First-principles data

[RPBE + Boltzmann transport] LiCu2Si (Fm-3m) (remark: the same calculation in r2SCAN missed its lab check): phonon-limited resistivity at 295 K = 5.94 μΩ cm, phonon-limited resistivity at 373 K = 7.73 μΩ cm, phonon-limited resistivity at 673 K = 14.4 μΩ cm